Calculated properties

With r2SCAN, we obtain for AgCu2InBi2 (P-4m2, No. 115) a reflectance at 589 nm of 72.35 %, a refractive index at 589 nm of 2.037, an extinction coefficient at 589 nm of 4.499, a refractive index at 193 nm of 0.821 and an extinction coefficient at 193 nm of 1.880.